crystal & space group & system & functional & remark & result \\
\hline
Ag2CdGeTe2Se2 & C2 & Sr on Ag's site & HSE06 & - & (+/0) level relative to the valence band maximum 0.79 eV; (+/0) level's depth below the conduction band minimum 0.01 eV \\
CdGeP$_2$ chalcopyrite & - & P self-interstitial (P$_\text{i}$) & r2SCAN with HSE06 band edges & - & (+/0) level relative to the valence band maximum 0.82 eV; (+/0) level's depth below the conduction band minimum 0.85 eV; (0/-) level relative to the valence band maximum 1.14 eV; (0/-) level's depth below the conduction band minimum 0.53 eV \\
ZnTe & F-43m & Al on Zn's site next to interstitial H & HSE06 & - & (2+/0) level relative to the valence band maximum 0.44 eV; (2+/0) level's depth below the conduction band minimum 1.80 eV \\
scheelite-type KTcO$_4$ & - & F atom occupying an O lattice site (F$_\text{O}$) & HSE06 & - & (+/0) level relative to the valence band maximum 2.88 eV; (+/0) level's depth below the conduction band minimum 1.89 eV \\
monoclinic Pt$_2$SnS$_6$ & C2/m, No. 12 & S-site vacancy (V$_\text{S}$), 4i site at (0.33, 0, 0.9) & DD-RSH-CAM & further charges may be stable & (2+/+) level relative to the valence band maximum 0.01 eV; (2+/+) level's depth below the conduction band minimum 1.99 eV; (+/0) level relative to the valence band maximum 1.34 eV; (+/0) level's depth below the conduction band minimum 0.66 eV; (0/-) level relative to the valence band maximum 1.77 eV; (0/-) level's depth below the conduction band minimum 0.22 eV \\
orthorhombic BiO(IO$_3$) & Pca2$_1$, No. 29 & Pb atom occupying a Bi lattice site (Pb$_\text{Bi}$) & DD-RSH-CAM & - & (+/-) level relative to the valence band maximum 1.43 eV; (+/-) level's depth below the conduction band minimum 2.79 eV \\
monoclinic Pb$_4$O(BO$_3$)(PO$_4$) & P2$_1$/c, No. 14 & F atom occupying an O lattice site (F$_\text{O}$), reduced coordinates (0.21, 0.72, 0.16), position 4e & r2SCAN with HSE06 band edges & further charges may be stable & (+/-) level relative to the valence band maximum 2.89 eV; (+/-) level's depth below the conduction band minimum 1.02 eV \\
beta-Ga2O3 & C2/m & Cl on O's site next to Ti on Ga's site & PBE0 & - & (2+/+) level relative to the valence band maximum 3.27 eV \\
quartz (SiO$_2$) & P3$_2$21, No. 154 & Ga atom occupying a Si lattice site (Ga$_\text{Si}$) & HSE06 & further charges may be stable & (0/-) level relative to the valence band maximum 1.43 eV; (0/-) level's depth below the conduction band minimum 6.38 eV \\
sillimanite (Al2SiO5) & Pnma & B on Si's site & HSE06 & - & (0/-) level relative to the valence band maximum 1.53 eV; (0/-) level's depth below the conduction band minimum 5.55 eV \\
monoclinic GeAs$_2$O$_4$ & P2$_1$/c, No. 14 & Ga atom occupying a Ge lattice site (Ga$_\text{Ge}$) & r2SCAN with HSE06 band edges & - & (+/0) level relative to the valence band maximum 1.54 eV; (+/0) level's depth below the conduction band minimum 2.44 eV; (0/-) level relative to the valence band maximum 1.74 eV; (0/-) level's depth below the conduction band minimum 2.24 eV \\
zinc-blende GaAs & F-43m & Cu on Ga's site next to a vacancy of As & HSE06 & - & (+/-) level relative to the valence band maximum 0.52 eV; (+/-) level's depth below the conduction band minimum 0.83 eV \\
monoclinic CuCdGaS$_3$ & Cm, No. 8 & F atom occupying a S lattice site (F$_\text{S}$), position 2a, x/a = 0.51, y/b = 0, z/c = 0.23 & r2SCAN with HSE06 band edges & - & (+/0) level relative to the valence band maximum 1.39 eV; (+/0) level's depth below the conduction band minimum 0.02 eV; (0/-) level relative to the valence band maximum 1.40 eV; (0/-) level's depth below the conduction band minimum 0.02 eV \\
GaN & - & interstitial Mg (Mg$_\text{i}$) & r2SCAN with HSE06 band edges & further charges may be stable & (2+/+) level relative to the valence band maximum 3.09 eV; (2+/+) level's depth below the conduction band minimum 0.11 eV; (+/0) level relative to the valence band maximum 3.17 eV; (+/0) level's depth below the conduction band minimum 0.03 eV \\
tetragonal GaO & P4$_1$2$_1$2, No. 92 & F atom occupying an O lattice site (F$_\text{O}$) & DD-RSH-CAM & further charges may be stable & (+/-) level relative to the valence band maximum 4.13 eV; (+/-) level's depth below the conduction band minimum 1.97 eV \\
LaV3O9 & P21/m & O vacancy, site 2e at 0.07 0.25 0.35 & r2SCAN with HSE06 band edges & further charges may be stable & (2+/+) level relative to the valence band maximum 2.49 eV; (2+/+) level's depth below the conduction band minimum 1.72 eV; (+/0) level relative to the valence band maximum 3.56 eV; (+/0) level's depth below the conduction band minimum 0.64 eV \\